crystal	space group	theory	remark	net magnetic moment μ [μB/atom]
hexagonal B$_{13}$Ir$_2$Ta$_5$	P-6m2	PBE	-	0.00
CsIn2I6	F222	PBE	-	0.00
MgHf3Os2Cu	I4mm	r²SCAN	-	0.00
cubic silver bismuth selenide	Fd-3m	r2SCAN+rVV10	-	0.00
hexagonal AsLi$_2$Na	P6$_3$/mmc	r²SCAN	-	0.00
cubic Fe$_2$NaO$_6$Pb	Fm-3m	r²SCAN	-	0.71
CaC6	R-3m	r²SCAN	-	0.00
cubic As$_3$Ti$_4$	I-43d	PBE	-	0.00
orthorhombic SbU$_2$	Pnma	r²SCAN	-	0.92
orthorhombic PReZr	Pnma	PBE	-	0.00
LaI2	I4/mmm	PBE	-	0.00
monoclinic Li$_2$MgSe$_4$Si	P2$_1$/c	r2SCAN+rVV10	-	0.00
hexagonal Be$_3$Co	P6$_3$/mmc	r²SCAN	-	0.00
monoclinic CdNa$_2$O$_2$	C2/c	PBEsol	-	0.00
tetragonal IrO$_6$RuTi	P4$_2$nm	r²SCAN	-	0.11
orthorhombic AlNaNi$_2$O$_6$	Cmcm	r2SCAN+rVV10	-	0.00
cubic Sn$_3$Y$_4$	I-43d	r²SCAN	-	0.00
SmMg3Rh2Ag2	P4/mmm	r²SCAN	4f moments left out	0.00
trigonal ClNPtTh$_2$	P-3m1	r2SCAN+rVV10	-	0.00
tetragonal Ca$_2$FeO$_4$Pd	I4/mmm	r²SCAN	-	0.00
tetragonal CrF$_7$Rb$_3$	P4/mbm	r2SCAN+U	the magnetic order is undecided	0.00
CsBiF6	Fm-3m	PBE	-	0.00
monoclinic HgPtSe$_2$	C2/m	r2SCAN+rVV10	-	0.00
YAgTe2	P3m1	r2SCAN+rVV10	-	0.00